Formula  Symmetry  Case  Method  Remark  Result
ZrSiO₄  I4₁/amd, no. 141  Au at an interstitial site, chemical potentials referenced to the elemental phases  HSE  a lower state may be missing; the guest may have taken a host atom's site; not checked against measurements  formation energy with Fermi level at valence band top (charge -1) 12.10 eV
α-quartz GeO₂  -  Cd at the Ge position, chemical potentials referenced to the elemental phases  HSE  not converged with the cell's size; not checked against measurements  formation energy with Fermi level at valence band top (charge +4) 0.97 eV; formation energy with Fermi level at valence band top (charge +3) 1.59 eV
YAG (Y₃Al₅O₁₂)  Ia-3d, no. 230  Se at the O position, chemical potentials referenced to the elemental phases  HSE  an unsure finite-size correction; not checked against measurements  formation energy with Fermi level at valence band top (charge +6) -2.58 eV
rhombohedral BaTiO₃  -  W at an interstitial site, best-case growth conditions for incorporation, μ_W = 0 eV with the elemental standard state as zero  r²SCAN with HSE06 band edges  a lower state may be missing; an unsure finite-size correction; the guest may have taken a host atom's site; not checked against measurements  formation energy with Fermi level at valence band top (charge +6) -10.46 eV; formation energy with Fermi level at valence band top (charge +5) -8.33 eV; formation energy with Fermi level in mid gap 1.42 eV
BiSbTe₃  P2/m, no. 10  Ru at the Sb position, chemically ordered alloy, growth conditions giving the lowest formation energy, Δμ(Ru) = -0.92 eV, Δμ(Sb) = -0.09 eV with respect to elemental Ru and Sb  r²SCAN+rVV10 with HSE06 band edges  an unsure finite-size correction; not checked against measurements  formation energy with Fermi level at valence band top (charge 0) 1.74 eV; formation energy with Fermi level at valence band top (charge -1) 1.90 eV; formation energy with Fermi level in mid gap 1.59 eV